Formula, Symmetry, Case, Theory, Remark, Net moment [μB/atom]
Cr3MnSi4, R3, +0.8% biaxial strain in the (0001) plane, LDA, doubtful, 0.12
V2MnB2, Pnnm, -, PBE, -, 0.00
Pb2TiVS6, Pmm2, -0.8% biaxial strain in the (001) plane, HSE06, -, 0.10
Co2PtNi, Cmmm, -1.5% [001] uniaxial strain, vdW-DF-C09, -, 1.09